Computed values

rhombohedral Al₂CoMn₄V (R3m) was studied in HSE06 hybrid DFT, where its calculated band gap equals 0.00 eV.